Computed values

With r2SCAN+SOC, we obtain for the (10-11) surface of Mg4YCu2 (R-3m) (12.2 Å film) (remark: doubtful: it includes the strain energy of another functional's geometry) a surface energy σ of 1.0 J/m².